Computed values

TM gives a neutral Sc-on-In antisite in Sc3In2Al (space group P4/mmm) (24-atom cell, from the pure elements) (remark: doubtful: it includes the strain energy of another functional's geometry) a formation energy of 0.8 eV.